We ran r2SCAN on cubic Ca2Ga (#225) (ISPIN = 1) and found that its mass per unit volume is 2.53 g/cm^3, its cohesive energy is 2.59 eV/atom and its N(EF) is 2.65 per eV per atom. When orthorhombic Sc2Mg4Ga3 (#38) is calculated with r2SCAN, the mass per unit volume is 3.66 g/cm^3, the formation energy ΔEcp relative to the most competing phases is 8 meV per atom, the cohesive energy is 2.97 eV/atom and the N(EF) is 0.40 per eV per atom. We ran r2SCAN on ZrTiCuAs (P4/nmm) and found that its mass per unit volume is 6.78 g/cm^3, its formation energy ΔEcp relative to the most competing phases is 256 meV per atom, its cohesive energy is 4.85 eV/atom and its N(EF) is 0.66 per eV per atom. We ran r2SCAN on tetragonal Ti3Ni (#121) and found that its mass per unit volume is 5.47 g/cm^3, its formation energy ΔEcp relative to the most competing phases is 41 meV per atom, its cohesive energy is 4.85 eV/atom and its N(EF) is 0.98 per eV per atom. When Nb5Si3C Nowotny phase is calculated with r2SCAN, the mass per unit volume is 7.05 g/cm^3, the formation energy ΔEcp relative to the most competing phases is 0 meV per atom, the cohesive energy is 6.70 eV/atom and the N(EF) is 0.48 per eV per atom. When trigonal La3I7 (#147) is calculated with r²SCAN+rVV10, the mass per unit volume is 5.13 g/cm^3, the formation energy ΔEcp relative to the most competing phases is 98 meV per atom, the cohesive energy is 3.89 eV/atom and the N(EF) is 0.61 per eV per atom. We ran PBE on tetragonal NpRh2Al2 (#139) and found that its mass per unit volume is 9.09 g/cm^3, its cohesive energy is 5.22 eV/atom and its N(EF) is 0.85 per eV per atom. Measurements on BiMg2VO6 (Cmcm) find a density of 5.093 g/cm³ (single crystal, calculated from X-ray cell, single-crystal X-ray diffraction). When orthorhombic BiMg2VO6 (#63) is calculated with r2SCAN, the mass per unit volume is 5.07 g/cm^3, the formation energy ΔEcp relative to the most competing phases is 6 meV per atom and the cohesive energy is 5.22 eV/atom.